DFT results

crystal, space group, case, method, result, lab value
N4SiSr2Zn2, Pc, -, DFT-r2SCAN, density 5.07 g/cm3; decomposition energy ΔEd (compound minus competing phases) 152 meV per atom; cohesive energy per atom 4.08 eV per atom, -
C3N6Ti2, R-3c, -, DFT-r2SCAN, density 2.77 g/cm3; decomposition energy ΔEd (compound minus competing phases) 206 meV per atom; cohesive energy per atom 6.06 eV per atom; DOS at the Fermi level 0.29 per eV per atom, -
HfN4Zr2, Pnma, -, DFT-r2SCAN, density 8.06 g/cm3; decomposition energy ΔEd (compound minus competing phases) 12 meV per atom; cohesive energy per atom 7.09 eV per atom, -
CuIrSi2, C2/m, -, DFT-r2SCAN, density 9.27 g/cm3; decomposition energy ΔEd (compound minus competing phases) 77 meV per atom; cohesive energy per atom 5.48 eV per atom; DOS at the Fermi level 0.18 per eV per atom, -
Cu2O3Ra, I4_1/amd, -, r2SCAN+U, density 7.42 g/cm3; decomposition energy ΔEd (compound minus competing phases) 23 meV per atom, -
NaBH4, P42/nmc, -, DFT-r2SCAN, density 1.17 g/cm3; decomposition energy ΔEd (compound minus competing phases) -84 meV per atom; cohesive energy per atom 3.15 eV per atom, "NaBH4 (cubic, Fm-3m): density 1.074 g/cm³ (293 K)"
Ir3O20Ru2Si2Ti3, Cmm2, -, r2SCAN+U, density 7.21 g/cm3; decomposition energy ΔEd (compound minus competing phases) 61 meV per atom; DOS at the Fermi level 0.14 per eV per atom, -
Ge2Se5, I4/mcm, -, r2SCAN+rVV10, density 5.11 g/cm3; decomposition energy ΔEd (compound minus competing phases) 195 meV per atom; cohesive energy per atom 3.15 eV per atom; DOS at the Fermi level 0.01 per eV per atom, -
Au4ZrO4, P1, -, DFT-r2SCAN, density 12.12 g/cm3; decomposition energy ΔEd (compound minus competing phases) 62 meV per atom; DOS at the Fermi level 0.13 per eV per atom, -
BMn6Si, Pmc2_1, -, DFT-r2SCAN, density 6.18 g/cm3; cohesive energy per atom 3.94 eV per atom; DOS at the Fermi level 0.607 per eV per atom, -
Ir4O7, Imma, no spin, DFT-r2SCAN, density 12.22 g/cm3; cohesive energy per atom 5.09 eV per atom; DOS at the Fermi level 0.511 per eV per atom, -
Sb2Sn2Zn, P6_3/mmc, -, r2SCAN+rVV10, density 6.20 g/cm3; decomposition energy ΔEd (compound minus competing phases) 175 meV per atom; cohesive energy per atom 2.73 eV per atom; DOS at the Fermi level 0.32 per eV per atom, -